Calculated properties

| formula | space group | system | theory | E_f [eV/atom] | experiment |
|---|---|---|---|---|---|
| Al32H | P-43m | no spin | DFT (r2SCAN) | 0.0 | - |
| rocksalt HfN | - | spin polarization neglected | DFT (r2SCAN) | -1.9 | HfN (B1, Fm-3m): formation enthalpy = -88.2 kcal/mol (298 K) |
| AgCuGa2Te2Se2 | C2, No. 5 | - | r2SCAN+rVV10 | -0.4 | - |
| LaPtO3 | Pbcm | - | DFT (r2SCAN) | -2.2 | - |
| Ag16CdBe7Si8Te32 | I-4, No. 82 | - | HSEsol | -0.2 | - |
| Bi5S7 | C2/m | - | DFT (r2SCAN) | -0.3 | - |
| Li3Ta7O19 | P63/m, No. 176 | - | hybrid DFT (HSE06) | -2.8 | - |
| C54 TiGe2 | Fddd, No. 70 | - | DFT (r2SCAN) | -0.4 | - |
| Nd2Fe4Co13 | R3m | - | DFT (r2SCAN) | 0.0 | - |
| PdRh2Se4 | Fd-3m | - | DFT (r2SCAN) | -0.5 | - |
| geikielite (MgTiO3) | R-3, No. 148 | - | r2SCAN+U | -3.3 | formation enthalpy = -1573.6 kJ/mol |
| Sn2Ge4Te7 | R-3m, No. 166 | - | r2SCAN+rVV10 | -0.1 | - |
| ScNiSi3 | Cmmm, No. 65 | - | DFT (r2SCAN) | -0.6 | - |
| ZnInON | Pca21, No. 29 | - | r2SCAN+rVV10 | -0.9 | - |
| Y7Sc24NbO48 | R-3, No. 148 | - | DFT (r2SCAN) | -3.8 | - |
| LiZrCu4 | F-43m, No. 216 | - | DFT (r2SCAN) | -0.1 | - |